Simulation summary

At the DFT-HSE06 level, MnInCl<sub>6</sub> in C2, monoclinic shows a size of the largest magnetic moment inside any manganese atomic sphere of 3.74 Bohr magnetons.

According to DFT-r2SCAN, Sr<sub>2</sub>Ir<sub>3</sub>ZnGe<sub>4</sub> in P-4m2, tetragonal has a D(E<sub>F</sub>) of 0.59 per eV per atom.

At the r2SCAN+rVV10 level, Ca<sub>2</sub>Bi<sub>3</sub> in Pnna, orthorhombic shows an avg. Bader charge (Ca) of 1.39 e and an avg. Bader charge (Bi) of -0.93 e.

According to r2SCAN+rVV10, RhBi3Te in P21/m has a Rh 4d electron count per atom (filled states) of 8.4, an E<sub>F</sub>-referenced center of mass of the occupied Rh 4d partial DOS of -2.78 eV, a Bi 6s electron count per atom (filled states) of 1.9, an E<sub>F</sub>-referenced center of mass of the occupied Bi 6s partial DOS of -11.02 eV, a Bi 6p electron count per atom (filled states) of 2.9 and an E<sub>F</sub>-referenced center of mass of the occupied Bi 6p partial DOS of -3.24 eV.

According to DFT-r2SCAN, Ta<sub>3</sub>W<sub>2</sub>Mo in P4/mmm, tetragonal has an intensity reflection coefficient at 450 nm of 49 %, an intensity reflection coefficient at 550 nm of 48 %, an intensity reflection coefficient at 633 nm of 54 % and an intensity reflection coefficient at 650 nm of 56 %.

At the DFT-r2SCAN level, NaNiUSe3 in Cmcm shows a Ni quadrupolar coupling constant C<sub>Q</sub> (absolute value) of 18.6 MHz and a highest nuclear quadrupole resonance frequency of nickel of 10.7 MHz.

At the DFT-r2SCAN level, La5IrGe2 in Pbam shows a La 5d contribution to N(E<sub>F</sub>) in states per eV per La atom of 0.84, a La 4f contribution to N(E<sub>F</sub>) in states per eV per La atom of 0.076, an Ir 5d contribution to N(E<sub>F</sub>) in states per eV per Ir atom of 0.15, a Ge 4s contribution to N(E<sub>F</sub>) in states per eV per Ge atom of 0.007 and a Ge 4p contribution to N(E<sub>F</sub>) in states per eV per Ge atom of 0.21.

According to DFT-r2SCAN, PuPd<sub>2</sub>Si<sub>2</sub> in I4/mmm, tetragonal has a perceptual lightness L* of 76, a CIELAB a* of -1, a CIE 1976 b* coordinate of 9 and a CIE 1976 a,b chroma of 9.

According to r2SCAN+U+rVV10, RbMoH<sub>2</sub>Cl<sub>8</sub> in P-1, triclinic has an in-plane m<sub>h</sub>* of 5.7 m_e, a hole DOS effective mass of 5.1 m_e, an effective density of states in the valence band at 300 K of 2.9e+20 per cm³, a splitting between the top valence band and the next same-spin band of 0.35 eV and an absolute energy difference between the majority- and minority-spin VBMs of 0.48 eV.

At the DFT-r2SCAN level, Hf<sub>5</sub>TaFe<sub>6</sub> in Cmmm, orthorhombic shows a D(E<sub>F</sub>) of 0.34 per eV per atom.

According to DFT-r2SCAN, CuAl<sub>2</sub> in I4<sub>1</sub>/amd, tetragonal has a real relative permittivity (n² − k²) at 633 nm of -23 and an imaginary part of the dielectric constant at a wavelength of 633 nm of 33.

According to DFT-r2SCAN, Au<sub>2</sub>ScO<sub>4</sub> in C2/c, monoclinic has a K<sub>0</sub> of 164 GPa.

At the DFT-HSE06 level, ordered TiIBr<sub>0.5</sub>Cl<sub>0.5</sub> in Pmn2<sub>1</sub>, orthorhombic shows a computed bandgap of 2.58 eV.

At the r2SCAN shifted to the HSE06 gap with spin–orbit coupling level, Ba<sub>3</sub>Bi<sub>2</sub>TeO<sub>9</sub> in P-3c1, trigonal shows a static index of refraction (electronic only) of 2.25, a high-frequency dielectric constant of 5.05, an index of refraction at 589 nm of 2.40, a Δn(λ → ∞) of 0.063, a birefringence at 589 nm of 0.074 and an optical absorption edge at 1 μm⁻¹ (direct transitions only) of 2.61 eV.

According to DFT-r2SCAN, K<sub>2</sub>Be<sub>2</sub>F<sub>7</sub> in C2/m, monoclinic has an avg. Bader charge (K) of 0.92 e, an avg. Bader charge (Be) of 1.78 e and an avg. Bader charge (F) of -0.77 e.

At the DFT-r2SCAN level, Ta<sub>2</sub>NiPd<sub>6</sub> in Fmmm, orthorhombic shows an optical absorption per unit volume of a small spherical particle in water between 400 and 700 nm of 11 μm²/μm³ and an optical absorption per unit volume of a small spherical particle in water between 700 and 1350 nm of 4.1 μm²/μm³.

At the r2SCAN+rVV10 level, Rb2PtS2 in Immm shows a K<sub>0</sub> of 41 GPa.

At the DFT-HSE06 level, RbNaZn2Sb2 in P-3m1 shows a computed direct band gap of 1.43 eV, a computed energy gap including spin-orbit interaction of 1.21 eV and a computed E<sub>g</sub>^dir (with SOC) of 1.21 eV.

At the r2SCAN+rVV10 level, Rb5LiBi2 in P63/mmc shows a shortest Li–Bi distance of 2.67 Å, a shortest Rb–Bi distance of 3.69 Å and a shortest Rb–Li distance of 3.69 Å.

At the r2SCAN+rVV10 level, In<sub>2</sub>ZrI<sub>4</sub>Cl<sub>2</sub> in C2/m, monoclinic shows an electron effective mass along b of 0.51 m_e, a conduction-band effective mass at 7° from the a axis of 1.4 m_e and an effective electron mass at 7° to the ab-plane normal of 2.9 m_e.

According to r2SCAN+U, Ba4Co3NbO12 in P1 has a maximum spin moment within an atomic sphere of 0.98 Bohr magnetons.

According to r2SCAN+rVV10, C<sub>6</sub>H<sub>15</sub>BrN<sub>3</sub>NaO<sub>3</sub> in P31c, trigonal has a Bader volume averaged over Na sites of 8.7 Å^3, a Bader volume averaged over C sites of 6.0 Å^3, a Bader volume averaged over O sites of 15.2 Å^3, a Bader volume averaged over N sites of 15.4 Å^3, a Bader volume averaged over H sites of 4.4 Å^3 and a Bader volume averaged over Br sites of 36.7 Å^3.

According to DFT-r2SCAN, Hf<sub>3</sub>Co<sub>2</sub>Pd<sub>2</sub>As<sub>4</sub> in Pm, monoclinic has a cell volume per atom of 16.8 A^3/atom.

According to DFT-r2SCAN, ScNb6Sn6 in P6/mmm has a DOS(E<sub>F</sub>) (with SOC) of 0.20 per eV per atom.